Task: estimate the hybrid DFT (HSE06) result for La4HfAs5 in I4 (remark: doubtful: it includes the strain energy of another functional's geometry).
Answer: ΔH_f -1.63 eV per atom